crystal & case & functional & remark & result \\
\hline
a parallel bilayer of PtSe2 on HfS2 in AbC CaB stacking & sites lettered from the bottom, anions in capitals, strained to a common lattice & HSE06-D3(BJ) on r²SCAN+rVV10 geometries & not checked against measurements; sensitive to the layer spacing, which this method didn't relax & relative energy with respect to AbC AbC stacking 137.40 meV per unit cell \\
parallel bilayer of HfSe2 on ZrSe2 midway between AbC AbC and AbC BcA stacking & site order bottom to top, uppercase = anion, coherently strained layers & r²SCAN+rVV10 & not checked against measurements & relative energy with respect to AbC AbC stacking 27.42 meV per unit cell; interlayer gap Δz between the interfacial atomic planes 3.267 Å; Δφ (electrostatic potential in vacuum, above minus below) 29.5 mV \\
AbC BcA-stacked parallel PtSe2 bilayer & stacking listed bottom to top, anions in uppercase & r²SCAN+rVV10 & not checked against measurements & relative energy with respect to AbC AbC stacking 18.03 meV per unit cell \\